Calculations on the reaction (Cp)* → CHCHCHCHCH* on Ni/Si-terminated NiSi(111) with RPBE//rev-vdW-DF2 yield an activation energy (Ea) relative to the adsorbed reactant state of 1.68 eV.

Calculations on H2(a) → 2 H(a) over Rh(111) predosed with O to 9.9 atoms/nm² (lateral cell area: 1.01 nm²) with RPBE//rev-vdW-DF2 (remark: the layer rearranges into a higher form than its reference, and a lower one may exist; the search may have missed a lower arrangement of the layer; getting through the layer probably has a higher barrier) yield an activation energy (Ea) relative to the adsorbed reactant state of 0.71 eV, a reverse reaction barrier with respect to separately adsorbed products of 0.45 eV and a TS energy vs. gas-phase reactant of 0.72 eV.

With optB88-vdW//rev-vdW-DF2, we obtain for the reaction Ta(CH3C(CH2)(CH3)N)* → Ta* + CH3C(CH2)(CH3)N* on Al-terminated Al3Ta(110) (remark: the same calculation in rev-vdW-DF2 missed its lab check; the surface itself rearranges) an activation energy (Ea) relative to the adsorbed reactant state of 1.98 eV.

Calculations on MoO2Cl2(ads) → MoOCl2(ads) + O(ads) on Mo(110) at a B precoverage of 23.2 nm⁻² (lateral cell area: 1.12 nm²) with rev-vdW-DF2 (remark: this method missed its lab check on clean surfaces' barriers) yield an activation energy (Ea) relative to the adsorbed reactant state of 0.46 eV, a TS energy vs. gas-phase reactant of -1.38 eV and a coverage-induced shift of the transition-state energy from its clean-surface value, both relative to the gas phase of 3.32 eV.

Calculations on the formation of Mo(NH2)* and Br* from Mo(NH2)Br* on the Mo/N-terminated β-Mo2N(001) slab with rev-vdW-DF2 (remark: this method missed its lab check; the program warned about an electronic state) yield an activation energy (Ea) relative to the adsorbed reactant state of 0.55 eV.

With rev-vdW-DF2, we obtain for HF* → F* + H* on Co/Si-terminated CoSi(100) (remark: this method missed its lab check) an activation energy (Ea) relative to the adsorbed reactant state of 0.46 eV and a TS energy vs. gas-phase reactant of 0.19 eV.

With rev-vdW-DF2, we obtain for CH2NH2* → CH2NH* + H* on the Si-terminated TaSi2(10-12) surface (remark: this method missed its lab check) an activation energy (Ea) relative to the adsorbed reactant state of 1.23 eV.

With optB88-vdW//rev-vdW-DF2, we obtain for the splitting of an adsorbed N2H4 molecule into 2 NH2 adspecies on N/Ti-terminated TiN(100) (remark: the same calculation in rev-vdW-DF2 missed its lab check) an activation energy (Ea) relative to the adsorbed reactant state of 0.35 eV and a TS energy vs. gas-phase reactant of -0.78 eV.

With rev-vdW-DF2, we obtain for SiCl3I* → SiCl3* + I* on Si-terminated HfSi(210) (b < c < a) (remark: this method missed its lab check; an adsorbate has partly split; the barrier may be too low, as DFT didn't follow the whole path; it probably has a faster way to split) an activation energy (Ea) relative to the adsorbed reactant state of 0.14 eV.

Calculations on the elementary step cyclo[CH2CH2CH2CH2CH2CH]* → cyclo[CH2CH2CH2CH2CHCH]* + H* on the Co(0001) surface with optB88-vdW//rev-vdW-DF2 (remark: the same calculation in rev-vdW-DF2 missed its lab check) yield an activation energy (Ea) relative to the adsorbed reactant state of 0.40 eV.

With r²SCAN+rVV10//rev-vdW-DF2, we obtain for (CH3)2NNH2* → N(CH3)2* + NH2* on Hf/N-terminated HfN(100) (remark: the same calculation in rev-vdW-DF2 missed its lab check; the program warned about an electronic state) an activation energy (Ea) relative to the adsorbed reactant state of 0.29 eV and a TS energy vs. gas-phase reactant of -1.34 eV.

Calculations on the reaction HN(CH3)2* → N(CH3)2* + H* on Si-terminated C49-TiSi2(021) (axes a < c < b) with RPBE//rev-vdW-DF2 yield an activation energy (Ea) relative to the adsorbed reactant state of 1.23 eV and a TS energy vs. gas-phase reactant of 0.77 eV.

With optB88-vdW//rev-vdW-DF2, we obtain for the reaction Ru(C6H6)* → Ru(cyclo[CCHCHCHCHCH])* + H* on Ru(10-15) (remark: the same calculation in rev-vdW-DF2 missed its lab check; the barrier may be too low, as DFT didn't follow the whole path) an activation energy (Ea) relative to the adsorbed reactant state of 0.99 eV.

With r²SCAN+rVV10//rev-vdW-DF2, we obtain for CH2CH* dissociation to CH2C* + H* at the (111) surface of nickel (remark: the same calculation in rev-vdW-DF2 missed its lab check) an activation energy (Ea) relative to the adsorbed reactant state of 0.35 eV.

Calculations on Al(C2H5)Cl* → AlCl* + C2H5* on Al/Rh-terminated RhAl(110) with r²SCAN+rVV10//rev-vdW-DF2 (remark: the same calculation in rev-vdW-DF2 missed its lab check) yield an activation energy (Ea) relative to the adsorbed reactant state of 0.44 eV.

Calculations on the elementary step OSiO* → SiO* + O* at the Al/Ni-terminated (110) surface of NiAl with optB88-vdW//rev-vdW-DF2 (remark: the same calculation in rev-vdW-DF2 missed its lab check) yield an activation energy (Ea) relative to the adsorbed reactant state of 0.82 eV.

With optB88-vdW//rev-vdW-DF2, we obtain for the reaction CH3CH2CH2C* → CH3CH2CHC* + H* on Si-terminated TiSi(210) (axes b < c < a) (remark: the same calculation in rev-vdW-DF2 missed its lab check) an activation energy (Ea) relative to the adsorbed reactant state of 0.64 eV.

With r²SCAN+rVV10//rev-vdW-DF2, we obtain for the transformation of surface-bound Ta(NH3)Br into surface-bound Ta(HBr)(NH2) on the nitrogen-terminated (10-11) face of epsilon-TaN (remark: the same calculation in rev-vdW-DF2 missed its lab check) an activation energy (Ea) relative to the adsorbed reactant state of 2.12 eV.

With rev-vdW-DF2, we obtain for dissociation of cyclo[C(CH2CH3)(SiH)CHCHCHCH]* into cyclo[C(CH2CH3)(Si)CHCHCHCH]* and H* on the Ni-terminated (100) slab of δ-Ni2Si (b < a < c) (remark: this method missed its lab check) an activation energy (Ea) relative to the adsorbed reactant state of 0.03 eV.

Calculations on CH3CHOH* dissociation to CH2CHOH* + H* at the (111) surface of iridium with r²SCAN+rVV10//rev-vdW-DF2 (remark: the same calculation in rev-vdW-DF2 missed its lab check) yield an activation energy (Ea) relative to the adsorbed reactant state of 0.53 eV.

Calculations on the decomposition of adsorbed SiClF3 to adsorbed SiF3 and adsorbed Cl on the silicon-terminated (10-11) face of hexagonal MoSi2 with optB88-vdW//rev-vdW-DF2 (remark: the same calculation in rev-vdW-DF2 missed its lab check) yield an activation energy (Ea) relative to the adsorbed reactant state of 0.76 eV and a TS energy vs. gas-phase reactant of 0.39 eV.

With r²SCAN+rVV10//rev-vdW-DF2, we obtain for the Co(CH2CHCH2)* ⟶ Co* + CH2CHCH2* dissociation on the mixed Al/Co-terminated (110) facet of CoAl (remark: the same calculation in rev-vdW-DF2 missed its lab check; the energy of spin polarization is rev-vdW-DF2's; the program warned about an electronic state; the saddle has no imaginary mode on a rigid slab; may be too high, as its change with spin is borrowed; the slab's lower magnetic state isn't used) an activation energy (Ea) relative to the adsorbed reactant state of 0.76 eV.

Calculations on the surface reaction SiCl3N(C(CH3)(NCH(CH3)2))(CH(CH3)2)(ads) → iPr-amd(ads) + SiCl3(ads) on CoSi2(111) with Si termination (iPr-amd: N,N'-diisopropylacetamidinate) with r²SCAN+rVV10//rev-vdW-DF2 (remark: the same calculation in rev-vdW-DF2 missed its lab check; a lower, chelated state may have been missed; a lower path, on which other bonds change too, may exist) yield an activation energy (Ea) relative to the adsorbed reactant state of 2.49 eV.

Calculations on the reaction HCN* → CH* + N* on Al/Ir-terminated IrAl(110) with optB88-vdW//rev-vdW-DF2 (remark: the same calculation in rev-vdW-DF2 missed its lab check) yield an activation energy (Ea) relative to the adsorbed reactant state of 1.30 eV and a TS energy vs. gas-phase reactant of 0.22 eV.